Computed values

When the lead oxide Pb2O3 (space group P21/c) (+3% [100] uniaxial strain, lateral dimensions fixed) is calculated with r²SCAN, the lowest zone-center optical phonon frequency (negative if imaginary) is 36.61 cm^-1, the average electronic part of the relative permittivity is 6.479 and the directionally averaged long-wavelength refractive index is 2.545.